First-principles data

* aqueous cleavage of the Si-Si bond of Si(SiH3)(PH2)(OH)-SiH3 (a cluster model of silicon with phosphorus) by F⁻, microsolvated by 3 extra waters, 1 mol/L etchant, associative route: r2SCAN-D4/SMD//B3LYP-D4 (remark: this method missed its lab check) Gibbs energy of the product complex relative to the separated reactants (25 °C) -60.4 kJ/mol